Simulation summary

Ca3TeC3 (No. 187) was studied in DD-RSH-CAM, where its calculated E_gap equals 1.75 eV.

Te substituting for Br in RbBrF2 (P63/mmc) (1 in 8) was studied in PBEsol (remark: doubtful: two programs disagree under PBEsol), where its maximum spin magnetic moment on a single atom equals 0.434 Bohr magnetons.

Within PBEsol+DMFT, Pb2RuBiO6 (001) (No. 14) (8.3 Å thin film) (remark: not the ground state) is found to have a largest persistent d-electron local moment in the paramagnet of 2.276 Bohr magnetons and a max. d-shell μ_inst of 2.607 Bohr magnetons.

V8CdIr7 (No. 12) (two widely spaced dopants) was studied in r2SCAN, where its electronic DOS in a window of about ±0.4 eV centered on the Fermi energy equals 0.860 states/eV per atom.

Within r2SCAN+D3(BJ), neutral antisite aluminum on the gallium sublattice (site 2 of 5) in Ga5Al3Se4S4 (No. 156) (supercell of 48 atoms) is found to have a calculated largest energy gap near the Fermi level of 1.163 eV and a calculated E_LUMO − E_HOMO of 1.163 eV.

Within r2SCAN, a (110) film of MnNi3Ga (about 8 Å thick (on the ordered crystal's own axes), with Pt for the outermost Ni) (remark: doubtful: the cells may differ in a second way, such as a distortion that only some of them made, so their differences needn't come from the stated change) is found to have a magnetic moment of 0.98 μB per atom.

Within SCAN+rVV10, a substitutional tungsten impurity at the vanadium site in Hf2Nb2VC5 (No. 160) (1/4 substitution) (remark: doubtful: it includes the strain energy of another functional's geometry) is found to have a substitutional energy of 0.95 eV.

Within DD-r2SCANH, a substitutional rhodium impurity at the zinc site in chalcopyrite-type ZnSiP2 (1/8 substitution) is found to have a calculated E_LUMO − E_HOMO of 0.000 eV.

Within r2SCAN+rVV10, Mo2HfTaC2N2 (No. 12) is found to have an electronic DOS in a window of about ±0.4 eV centered on the Fermi energy of 0.428 states/eV per atom.

Within r2SCAN, MgLa2Ir3Ga4 (No. 115) is found to have a calculated E_gap of 0.00 eV.

Cl substituting for S (next to 3 Mo) in NbMo3S4Se4 (Pmm2) (1 in 16) was studied in rVV10, where its substitutional energy equals 0.20 eV.

The (10-10) surface of MoCo5 (P-62m) (3.8 Å film) was studied in r2SCAN+rVV10, where its specific surface energy equals 2.99 J/m2.